harmonic transition-state theory on rev-vdW-DF2 predicts that the dissociation of Si(CH₃)₃(OC(CH₃)(CHC(CH₃)(O)))* into Si(CH₃)₂(OC(CH₃)(CHC(CH₃)(O)))* and CH₃* on Mo(110) (remark: this method missed its lab check on barriers; it probably has a faster way to split; only an estimate, as no saddle converged) has a decadic logarithm of the forward rate coefficient in s⁻¹ at 200 °C of 8.9, a decadic logarithm of the forward rate coefficient in s⁻¹ at 300 °C of 9.4, a decadic logarithm of the forward rate coefficient in s⁻¹ at 400 °C of 9.8, a 300 °C reverse rate constant per site at unit coverages, log10(k/s⁻¹) of 2.9 and a log10 of the probability of reaction per surface impingement from the gas at 300 °C of 0.0.
harmonic transition-state theory on optB88-vdW//rev-vdW-DF2 gives the reaction Al(Me-amd)I2* → AlI2* + Me-amd* on Al/Co-terminated CoAl(110) (Me-amd: N,N'-dimethylacetamidinate) (remark: the same calculation in rev-vdW-DF2 missed its lab check on barriers; an adsorbate has partly split; close to its periodic image, so may depend on the cell's size; only an estimate, as no saddle converged; further bonds break past the saddle) a decadic logarithm of the forward rate coefficient in s⁻¹ at 200 °C of -17.1, a decadic logarithm of the forward rate coefficient in s⁻¹ at 300 °C of -12.2 and a decadic logarithm of the forward rate coefficient in s⁻¹ at 400 °C of -8.8.
harmonic transition-state theory on optB88-vdW//rev-vdW-DF2 gives the reaction Ru(cyclo[CCHCHCHCHCH])(chd)* → Ru(chd)* + cyclo[CCHCHCHCHCH]* on Ru(0001) precovered with 7.5 CO per nm² (1.59 nm² cell, chd: 1,3-cyclohexadiene) (remark: the same calculation in rev-vdW-DF2 missed its lab check on clean surfaces' barriers) a decadic logarithm of the forward rate coefficient in s⁻¹ at 200 °C of 6.0, a decadic logarithm of the forward rate coefficient in s⁻¹ at 300 °C of 7.2, a decadic logarithm of the forward rate coefficient in s⁻¹ at 400 °C of 8.0 and a 300 °C reverse rate constant per site at unit coverages, log10(k/s⁻¹) of 8.4.
harmonic transition-state theory on r²SCAN+rVV10//rev-vdW-DF2 predicts that CH₂C(CH₂)O(ads) → CH₂C(CH)O(ads) + H(ads) on the Ir(111) surface (remark: the same calculation in rev-vdW-DF2 missed its lab check on barriers) has a decadic logarithm of the forward rate coefficient in s⁻¹ at 200 °C of 2.5, a decadic logarithm of the forward rate coefficient in s⁻¹ at 300 °C of 4.5, a decadic logarithm of the forward rate coefficient in s⁻¹ at 400 °C of 5.9 and a 300 °C reverse rate constant per site at unit coverages, log10(k/s⁻¹) of 8.1.